Task: estimate the r²SCAN on HSE06 geometries result for a nearest-neighbor C<sub>O</sub>–P<sub>Si</sub> pair in alpha-quartz silica (charge +1, spin 1, about C1 symmetry, nucleus: O with 1 P at 1.53 Å and 1 Si at 1.68 Å, 2.65 Å from the atom with the most spin) (remark: in a test radical the isotropic part was over 25% off the all-electron value).
Answer: isotropic hyperfine interaction with the oxygen-17 nucleus -2.50 MHz and anisotropic part b of the ¹⁷O hyperfine interaction (A∥ = a<sub>iso</sub> + 2b) -2.89 MHz